Co3Si2 (P-3m1), (0001) surface plane, thickness t = 9.3 Å by HSE06 hybrid DFT -> computed VBM–CBM gap 0.00 eV
AuCoHf2 (P2_1/m), (010) surface plane, thickness t = 8.3 Å by HISS -> computed VBM–CBM gap 0.00 eV
IrB3 (P-6m2), (11-20) surface plane, thickness t = 7.3 Å by HSE06 hybrid DFT -> computed VBM–CBM gap 0.00 eV
OsOF3 (Cmcm), sheet, 2 layers by r2SCAN+D3(BJ) -> computed VBM–CBM gap 0.00 eV
RuCrNb2N2 (P4mm) by BEEF-vdW -> computed VBM–CBM gap 0.00 eV
BaZnO2 (Pna21), (010) surface, 11.0 Å film by HSE12 -> computed VBM–CBM gap 3.81 eV
Tl2CO3 (C2/m), (001) surface plane, thickness t = 12.8 Å by HSE06 hybrid DFT -> computed VBM–CBM gap 4.22 eV
Al2GaInSe6 (Cm) by DFT-LDA -> computed VBM–CBM gap 0.73 eV
AgAu2 (Pnma), (100) surface plane, thickness t = 5.8 Å by HSE06 hybrid DFT -> computed VBM–CBM gap 0.00 eV
Co2Ir3Ru2 (C2/m), (001) surface plane, thickness t = 15.6 Å by PBEsol+DMFT -> computed VBM–CBM gap 0.00 eV
Pt4BaSi4 (I4/m), (100) surface plane, thickness t = 16.9 Å by DFT-LDA -> computed VBM–CBM gap 0.00 eV
Al4GaP2As3 (R3m), (11-20) surface plane, thickness t = 5.9 Å by r2SCAN meta-GGA -> computed VBM–CBM gap 0.66 eV